DFT results

* InAlNSb (space group #156): GGA-PBEsol unit-cell parameter a 3.874 Å, unit-cell parameter c 6.554 Å, density 5.410 g/cm^3, ⟨dNN⟩ 2.155 Å
* BaSrCr2O6 (space group #225): GGA-PBEsol unit-cell parameter a 7.681 Å, density 6.229 g/cm^3, ⟨dNN⟩ 2.079 Å, d_min(Ba–first shell) 2.716 Å, longest center-to-vertex distance in the Ba coordination polyhedron 2.716 Å
* Au2InSnSb2 (space group #160), -0.75% uniaxial deformation along [0001]: GGA-PBE unit-cell parameter a 4.927 Å, unit-cell parameter c 22.49 Å, density 9.180 g/cm^3, ⟨dNN⟩ 2.876 Å, d_min(Sn–first shell) 2.856 Å, longest center-to-vertex distance in the Sn coordination polyhedron 3.453 Å
* BaV4Ag3O12 (space group #204): PBE+U unit-cell parameter a 7.671 Å